With HSE06//r2SCAN+rVV10, we obtain for the reaction O(surface) + Cl2(g) → 2 Cl(surface) + 1/2 O2(g) on initially clean monoclinic WO<sub>3</sub>(001) with 1.8 O per nm² each replaced by 2 Cl (simulation cell with a 1.08 nm² cross-section parallel to the surface) (remark: not checked against measurements) a mean reaction energy between zero coverage and this coverage of 0.54 eV.
With DFT-HSE06, we obtain for a near-interface O vacancy with incorporated F in the HfSiO<sub>4</sub>/Si(001) stack (0.4 Å deep in a-HfSiO<sub>4</sub> from interface 1 (top (001) surface of Si)) (remark: one site in one model) a M<sub>tot</sub> (spin) for charge state +1 of 0.00 Bohr magnetons, a nearest-neighbor distance of the F atom, to Si, charge state +1 of 1.694 Å and a Q(F) from IAO analysis, charge state +1 of -0.46 e.
Calculations on In2O3 (Ia-3) with Pb on 1.56% of the In sites (4.8×10²⁰ cm⁻³) (periodic array of neutral dopants, site beside 6 O, at the undoped r2SCAN lattice, site symmetry 2, no spin-orbit coupling) with DFT-r2SCAN (remark: the same calculation in HSE06 missed its lab check; another form is close in energy, and other methods may prefer it; the Fermi level is uncertain) yield an E<sub>F</sub> − E<sub>V</sub> of 2.239 eV and a shift of the absorption edge to higher energy of 0.601 eV.
With r2SCAN with a full core hole, we obtain for an O atom (neighbours Ga at 1.84 Å (which has 4 O), In at 2.02 Å (4 O), In at 2.32 Å (6 O)) in amorphous 1:2:1 indium-gallium-zinc oxide (defect-free, melt-quenched sample 6, broadened by 1 eV, energy scale aligned to the experimental peak of ZnO) (remark: such values missed their lab check; a learned potential made the glass) an O K-edge XAS peak position (5th of 5 peaks) of 543.6 eV.
With TASK on r2SCAN geometries, we obtain for MgZnO<sub>2</sub>, Pmc2₁ phase, with 6.25% of Zn replaced by Mo (1.3 × 10^21 cm^-3) (ordered alloy, periodic array of neutral dopants, at the undoped r2SCAN lattice, site symmetry 1, no spin-orbit coupling) (remark: not checked against measurements; another form is close in energy, and other methods may prefer it) a calculated band-centre energy of the second-lowest majority-spin gap-state band, referenced to the VBM of 2.31 eV, a calculated bottom of the second-lowest majority-spin impurity band in the gap above the valence band edge of 2.30 eV, a calculated second-lowest majority-spin in-gap impurity band, top above E<sub>VBM</sub> of 2.32 eV, a band filling of the second-lowest majority-channel impurity band inside the gap of 100 %, a fraction on the molybdenum atom of the second-lowest majority-spin impurity band in the gap of 77 % and a weight of the second-lowest majority-spin in-gap impurity band on the atoms neighboring Mo of 16 %.
Calculations on Na substituting for Zn at a c-type threading screw dislocation (TSD) in OZn in P6<sub>3</sub>mc (b = [0001], u = [0001], lowest-energy core of those found, linear defect density 1/(10.4 Å)) with DFT-r2SCAN (remark: not checked against measurements) yield an ε(0/-1) − E<sub>VBM</sub>,bulk at the core of 0.46 eV.
Calculations on the coherent Rh(111)/Ru(0001) interface doped with W (A = 0.75 nm² per solute, coincidence lattice of 1:1 surface meshes, azimuthal rotation 0°, Ru strained by -0.6% and -0.6%) with DFT-r2SCAN (remark: not checked against measurements; an idealized interface, with no sites tried inside the Ru; the host has moments that may be an artifact; the conductor would break within itself first) yield a solute segregation energy to the free Rh fracture surface relative to a substitutional site in bulk Rh (negative if bound) of -0.35 eV.
Calculations on Ag at the Σ5 (310)[001] symmetric tilt grain boundary in bcc W (on W sites, solute coverage 6.3 atoms/nm²) with PBEsol + Landauer transport (remark: the same calculation in r2SCAN missed its lab check on pure metals' clean boundaries; the solute changed the boundary's structure; may not be converged) yield a change in specific resistance relative to the clean grain boundary of 0.82 fΩ m², an area-normalized resistance of 1.84 fΩ m², an average reflection probability R of 63.7 % and a Landauer G/A of 0.3454 ×10¹⁵ S/m².
Calculations on NH<sub>2</sub>NH adsorbed on F-precovered Ir(211) with 12.8 F atoms per nm² (1.09 nm² of surface per periodic cell) with optB88-vdW//rev-vdW-DF2 (remark: the same calculation in rev-vdW-DF2 missed its lab check on clean surfaces) yield an energy of formation from NH<sub>3</sub>(g) and H<sub>2</sub>(g) of -0.48 eV and a coverage-induced change in adsorption energy from the clean surface (positive if weaker) of -0.58 eV.
Calculations on a vacancy on the Si site near the SiO<sub>2</sub>-on-4H-SiC(1-100) interface (1.1 Å from interface 2 inside the 4H-SiC, coordinated by 3 C and 1 O) with TASK (remark: one site in one model; the defect moves or rebonds away from this site; the same calculation in HSE06 missed its lab check) yield an effective electron correlation energy, U_eff, of the defect in charge state +1 of 0.53 eV.
With DFT-r2SCAN, we obtain for an In atom (neighbours O at 2.11, 2.14 and 2.19 Å; H at 1.91 Å; nearest metal Zn at 3.06 Å; 1.91 Å from the defect) with the most spin in its sphere at an O vacancy with one H 3.6 Å away (charge 0; as H on metal; the missing O was bonded to 3 In; the metals nearest to the vacant site are In at 2.0 Å, In at 2.0 Å, In at 2.7 Å, In at 3.4 Å and In at 3.5 Å) in amorphous ternary oxide containing indium and zinc in a mole ratio of 2 to 1 (remark: a learned potential made the glass; it may ionize in a larger cell; this form is never the stable one in HSE06) a s contribution to the local spin moment in the PAW sphere of 0.080 electrons, a p-orbital spin population in the atom's PAW sphere of 0.087 electrons and a d-projected spin population within the atomic PAW sphere of 0.002 electrons.
Calculations on one CH4 molecule in TiSi<sub>2</sub>O<sub>6</sub> in non-crystalline form (lowest-energy solute site in one amorphous cell, centred 3.04 Å from the nearest atom of the solute-free host, minimum solute–host separation r(H–O) = 2.56 Å) with r2SCAN+rVV10 (remark: not checked against measurements; a learned potential made the glass) yield a solution energy E<sub>sol</sub> (gas-phase reference, negative = bound) of -0.33 eV and a ZPE correction to E<sub>sol</sub> of 0.06 eV.
Calculations on erbium on the silicon site in β-CSi (neutral charge state, 1 unpaired electron, defect concentration 1 × 10²⁰ cm⁻³) with r2SCAN + T-matrix and Boltzmann transport (remark: this method missed its lab check; leaves out scattering by the defect's spin or reorientation; may not be converged in the phonon mesh) yield a 200 K lattice thermal conductivity of 186 W/mK, a 400 K lattice thermal conductivity of 135 W/mK and a 600 K lattice thermal conductivity of 104 W/mK.
With r2SCAN molecular dynamics, we obtain for the recoil ejection of Si(NH2) from the surface of amorphous Si<sub>2</sub>N<sub>2</sub>O terminated by 1.7 NH<sub>2</sub>, 3.4 OH and 3.4 NH per nm² (single trajectory, 21.56 eV kick to the whole Si(NH<sub>2</sub>) group along the outward normal (2 Si-O and 1 Si-N surface bonds, Si 2.33 Å below the topmost atom), 1.18 nm² surface cell at 0 K) (remark: a learned potential made the glass) a pull-back force on Si(NH<sub>2</sub>) at 65.23 fs of 1.16 eV/Å, a pull-back force on Si(NH<sub>2</sub>) at 80.94 fs of 0.58 eV/Å and a pull-back force on Si(NH<sub>2</sub>) at 97.44 fs of 0.33 eV/Å.
Calculations on dissolved Mn in VN in P-6m2 (rich limits set by the pure elements or spontaneous vacancies, ignoring other compounds) with optB86b-vdW on r2SCAN geometries (remark: the same calculation in r2SCAN missed its lab check; this route is in doubt) yield an equilibrium activation energy for diffusion by the N vacancy mechanism, relative to its most stable site (V-rich limit) of 6.28 eV and a N-rich equilibrium activation enthalpy of diffusion via V_N, with its most stable site as the zero of energy of 14.49 eV.
With HSE06 on r2SCAN geometries, we obtain for an O atom (bonded to 1 In and 2 Ga; to 1 In and 3 Ga without the defect; 1.57 Å from the defect) at an O vacancy (charge +2; the missing O was bonded to 3 Ga; nearest metals Ga at 2.2 Å, Ga at 2.2 Å, Ga at 2.8 Å, Ga at 2.9 Å and Ga at 3.5 Å) in amorphous ternary oxide containing indium and gallium in a mole ratio of 1 to 1 (remark: such values missed their lab check; a learned potential made the glass) a C_Q (e²qQ/h) of ¹⁷O of 5.78 MHz.
Calculations on B on Ga's site next to O on As's site in zinc-blende GaAs in F-43m (charge 0, spin 1/2, about C3v symmetry, nucleus: Ga with 4 As at 2.45 to 2.47 Å, 3.61 Å from the atom with the most spin, mean of 3 alike) with PBEsol on HSE06 geometries (remark: this charge is never the stable one) yield a site spin magnetisation (Voronoi-cell integration) of 0.035 electrons.
With PBEsol on r2SCAN geometries, we obtain for diffusion of interstitial cadmium in CMo in P-6m2 (remark: not checked against measurements) a migration barrier within the (001) plane of 1.87 eV, an upper bound on the migration barrier for three-dimensional diffusion of 3.91 eV, a formation energy of the highest transition state for Cd migration, referenced to bulk Cd of 13.76 eV, an E<sub>int</sub> − E<sub>min</sub>, with E<sub>int</sub> for the true interstitial and E<sub>min</sub> for the lowest-energy form, on a host site of 1.76 eV and a diffusion barrier between interstitial sites, excluding paths that rest on a host atom's site of 3.41 eV.
With r2SCAN on HSE06 geometries, we obtain for a vacancy–hydrogen defect pair (V<sub>Al</sub>–H<sub>i</sub>) in theta-Al<sub>2</sub>O<sub>3</sub> (charge -1, spin 1/2, on the Al site with 4 O at a mean 1.77 Å, about Cs symmetry, nucleus: Al with 4 O at 1.73 to 1.79 Å, 3.19 Å from the atom with the most spin) (remark: the isotropic part lacks core polarization) an a<sub>iso</sub>(²⁷Al) of -0.48 MHz and an axial part b of the aluminum-27 hyperfine interaction (A∥ = A<sub>iso</sub> + 2b) of 0.57 MHz.
With DFT-r2SCAN, we obtain for Ca on Ga's site next to Si on Ga's site in wurtzite GaN in P63mc (charge 0, C1 symmetry, atom: the defect's Si, with 4 N as neighbours) an Einstein frequency along the stiffest axis (all other atoms fixed) of 591 cm^-1, an Einstein wavenumber along the intermediate principal axis (all other atoms fixed) of 536 cm^-1 and a single-atom vibrational frequency in the softest direction with all other atoms frozen of 516 cm^-1.
Calculations on tantalum on the cadmium site in zinc-blende CdTe with r2SCAN+rVV10 with HSE06 band edges (remark: a further charge may be stable) yield a lowest stable charge state of 0.00 e.
Calculations on a Si atom (bonded to 2 H and 2 N, and to O of the surface) of intact adsorbed SiH2(NMe2)2 on hydroxylated monoclinic HfO2(-111), with 2.3 terminal OH and 2.3 bridging OH per nm² (coverage 0.76 per nm²) with HSE06 ΔSCF on r2SCAN+rVV10 geometries (remark: its lab check passed, but had no case like this; a bond of the surface opens) yield a Si 2p3/2 binding energy (referenced to the vacuum level of the adsorbate-free surface, calibrated to one measured line) of 106.27 eV.
With HSE06 (partly with r2SCAN force constants) + T-matrix, we obtain for Cu on Al's site in zinc-blende AlAs in F-43m (charge -2) (remark: not checked against measurements; the defect's scattering is probably a little low; a charged defect's resonance can depend on the cell's size) a lowest phonon scattering resonance frequency (sharp or broad) from phase-shift analysis of 2.2 THz.
Calculations on an O atom (bonded to 4 In; 2.76 Å from the defect) at two interstitial H from a split H2 (charge 0; as one H on metal and a hydroxyl; the metals nearest to either H are In at 1.8 Å, In at 2.6 Å, In at 2.6 Å, In at 2.6 Å and In at 2.7 Å) in amorphous 4:1:1 indium-gallium-zinc oxide with DFT-r2SCAN (remark: such values missed their lab check; a learned potential made the glass; the sign means little, as η is near 1) yield a C_Q (e²qQ/h) of ¹⁷O of -3.61 MHz and an EFG asymmetry parameter η of 0.98.
Calculations on an O atom (neighbours Zn at 2.06 Å (which has 4 O), In at 2.17 Å (5 O), In at 2.22 Å (6 O), In at 2.33 Å (5 O); 2.49 Å from the defect) at an O vacancy (charge 0; the missing O was bonded to 3 In and 1 Zn; nearest metals In at 2.1 Å, Zn at 2.1 Å, In at 2.1 Å, In at 2.4 Å and In at 3.8 Å) in amorphous ternary oxide containing indium and zinc in a mole ratio of 5 to 1 with r2SCAN ΔSCF (remark: not checked against measurements; a learned potential made the glass; it may ionize in a larger cell) yield an oxygen 1s core-level binding energy minus its mean value in the film without defects of 0.35 eV.
Calculations on diffusion of the Si self-interstitial along the coincidence interface of tetragonal WSi2(110) with Ta-terminated WC-type TaN(0001) (coincidence-site match of 4:9 surface cells, θ = 0.2°, TaN strain 3.1%, 2.3%) with RPBE (remark: the same calculation in r2SCAN missed its lab check; an idealized interface) yield a defect formation energy at the boundary minus that of the same defect in bulk WSi<sub>2</sub> of -2.71 eV.
With HISS, we obtain for Ca on Ga's site next to a vacancy of O in β-Ga2O3 in C2/m (on the Ga site with 4 O neighbours at a mean 1.84 Å and the O site with 3 Ga neighbours at a mean 1.91 Å, net spin 1 μB at charge +2 and 0 μB at charge +1, in a metastable form at charge +1) (remark: such values missed their lab check) a structural relaxation energy of the q = +2 state from the atomic positions of the q = +1 state of 1.41 eV, a Huang–Rhys S of the final charge state +2 after a vertical transition at the geometry of charge state +1 of 39, an effective vibrational energy ħΩ of the charge +2 state along the +2/+1 configuration coordinate of 31 meV, a structural relaxation energy of the q = +1 state from the atomic positions of the q = +2 state of 1.57 eV, a Huang–Rhys S of the final charge state +1 after a vertical transition at the geometry of charge state +2 of 38 and an effective vibrational energy ħΩ of the charge +1 state along the +2/+1 configuration coordinate of 37 meV.
With RPBE//rev-vdW-DF2, we obtain for the reaction Hf(N(CH3)2)3(NH3)(Cp)* → Hf(N(CH3)2)2(NH3)(Cp)* + N(CH3)2* on Hf/N-terminated HfN(100) an activation barrier relative to the adsorbed reactant of 0.86 eV.
Calculations on a hafnium–vacancy defect pair (Hf<sub>Al</sub>–V<sub>O</sub>) in rhombohedral AlLaO<sub>3</sub> in R-3c (charge +1, atom: Hf with 5 O at 2.01 to 2.03 Å, part of the defect) with PBEsol ΔSCF on r2SCAN geometries (remark: such values missed their lab check, which had only other elements; the frozen core may make Hf's shifts 10 to 20% too large) yield a Hf 4f core-level binding energy shift relative to substitutional Hf on the Al site in charge state +1 of -0.02 eV.
With DFT-HSE06, we obtain for niobium on the gallium site in Al<sub>3</sub>GaP<sub>4</sub> in P-43m (ordered alloy) (remark: less sure for a partly filled d or f shell; a charge may not be stable) a double donor level (2+/1+) above E<sub>v</sub> of 0.27 eV and a double donor level (2+/1+) below E<sub>c</sub> of 2.03 eV.
Calculations on 2H-MoTe<sub>2</sub> (P63/mmc) substitutionally doped with osmium to 5.4×10²⁰ cm⁻³ (4.17% of the molybdenum sites) (bulk layered host, neutral dopants in periodic supercell geometry, lattice held at undoped r2SCAN+rVV10 values, site sym. mm2, w/o SOC) with TASK on r2SCAN+rVV10 geometries (remark: not checked against measurements; other states lie between the host-like edges) yield a calculated change in the gap between the host-like VBM and CBM on doping of 0.036 eV.
With HSE06 on r2SCAN geometries, we obtain for an O atom (bonded to 4 Zn; 3.44 Å from the defect) at an O vacancy (charge 0; the missing O was bonded to 1 In, 2 Ga and 1 Zn; nearest metals In at 1.6 Å, Ga at 2.0 Å, Zn at 2.1 Å, Ga at 2.2 Å and Zn at 3.6 Å) in amorphous 1:3:2 indium-gallium-zinc oxide (remark: such values missed their lab check; a learned potential made the glass) a C_Q (e²qQ/h) of ¹⁷O of -2.12 MHz.